DFT results

Task: estimate the r²SCAN result for Cu2S (space group P43212) (temperature: 600, carriers: holes, doping: 19).
Answer: ratio of the best axis's peak power factor with holes at 600 K by AMSET to the worst axis's at that doping 5.1, peak figure of merit with holes at 600 K for an assumed lattice 1.03, holes' deformation potential 2.6 eV, electronic permittivity, as AMSET was given it 11.7, static permittivity, as AMSET was given it 14.3 and polar phonon's effective energy 26 meV